DFT results

- NiSn₄ (P3₁21, no. 152): PBEsol incompressibility 72 GPa
- Sr2ReCdO6 (Fm-3m): PBEsol incompressibility 139 GPa
- Lu2GeSe (R-3m), on the lattice of Lu2SiSe: r2SCAN incompressibility 76 GPa
- Lu₃AlO (Pm-3m, no. 221): r2SCAN incompressibility 97 GPa
- MoNi₉Sb₂ (P4/mmm, no. 123): MACE-MPA-0 (machine-learned potential) incompressibility 169 GPa
- Ir₃CuN (Pm-3m, no. 221): vdW-DF-C09 incompressibility 283 GPa
- CdHgZn₂Te₄ (Amm2, no. 38), Cm site ordering, fraction of unlike pairs = 46%: MACE-MPA-0+D3(BJ) (machine-learned potential) incompressibility 46 GPa
- Nb₃Cr₂Mo₄ (P-3m1, no. 164): MACE-MPA-0 (machine-learned potential) incompressibility 266 GPa
- MoCoCu₂ (P4/mmm, no. 123): MACE-MPA-0 (machine-learned potential) incompressibility 190 GPa
- In2S2Se (R-3m): rev-vdW-DF2 incompressibility 39 GPa
- Sn4TiSSe9 (P3m1): r2SCAN+rVV10 incompressibility 34 GPa
- CaTaNO₂ (P4mm, no. 99): HISS+SOC incompressibility 114 GPa
- Mg₂Sc₂Li (I4/mmm, no. 139), in the unit cell of Mg₂Sc₂Cu: PET-OMat-S (machine-learned potential) incompressibility 48 GPa
- Co₂BiCu₂In (P3m1, no. 156): PET-OMat-S (machine-learned potential) incompressibility 80 GPa
- AgCu4NiAl2 (Pm): PET-OMat-S (machine-learned potential) incompressibility 132 GPa
- Y₂TaNbO₈ (P2, no. 3): SevenNet-l3i5 (machine-learned potential) incompressibility 133 GPa
- Zr₂Sn (I4/mcm, no. 140): PET-OMat-S (machine-learned potential) incompressibility 107 GPa
- SrLuFe2O5 (P4/mmm): PBEsol incompressibility 136 GPa
- GeN (Pnnm, no. 58): r2SCAN incompressibility 80 GPa
- SiSn (I-4, no. 82): GFN1-xTB (tight binding) incompressibility 66 GPa
- Ba₃TiO₅ (P-43m, no. 215): MACE-MPA-0 (machine-learned potential) incompressibility 67 GPa
- Ta3AgAu (Fmm2), Fmm2 order: EAM (force field) (remark: doubtful: it relaxed to a cell whose proportions differ from the given one's by over 8%) incompressibility 149 GPa
- HfPdAgAl (F-43m, no. 216): PBEsol incompressibility 153 GPa
- TaHf2S2Se4 (Cm): r2SCAN+D3(BJ) incompressibility 38 GPa